With optB88-vdW//rev-vdW-DF2, we obtain for (CH3)2NNH2 adsorbed on Ir(111) precovered with 7.8 CO per nm² (1.03 nm² cell) (remark: the same calculation in rev-vdW-DF2 missed its lab check on clean surfaces; the layer rearranges into a higher form than its reference, and a lower one may exist) an adsorption energy (negative if bound) of -1.15 eV and a change in adsorption energy from the clean surface (positive if weaker) of 0.68 eV.
With rev-vdW-DF2, we obtain for PF3-precovered Rh(111) (3.0 PF3 per nm²) with adsorbed O3 (surface cell area 1.01 nm²) (remark: this method missed its lab check on clean surfaces; an adsorbed state may be short-lived; only a state on top of the layer, and a chemisorbed one may have been missed; it may split as it lands) an adsorption energy (negative if bound) of -0.16 eV.
With r2SCAN+rVV10//rev-vdW-DF2, we obtain for Zn(C2H5)2 on Ru(0001) with 3.1 Me-amd nm⁻² preadsorbed (1.59 nm² cell, Me-amd: N,N'-dimethylacetamidinate) (remark: the same calculation in rev-vdW-DF2 missed its lab check on clean surfaces) an adsorption energy (negative if bound) of -1.16 eV.